We ran r²SCAN+rVV10 shifted to the HSE06 gap on OsSe2Br12 (space group C2/m) and found that its refractive index n (λ → ∞) is 2.54, its clamped-ion dielectric permittivity ε(∞) is 6.46, its n(589 nm) is 2.93, its birefringence in the long-wavelength limit is 0.206, its birefringence (λ = 589 nm) is 0.443 and its direct optical absorption onset E<sub>onset</sub> at 1 μm⁻¹ is 1.37 eV.